{"compound": "BiAlTeO6", "space_group": "P-31c", "system": "temperature: 300", "method": "r2SCAN", "c-axis lattice thermal conductivity at 300 K from the Boltzmann transport equation with r2SCAN [W/(m K)]": 5.09}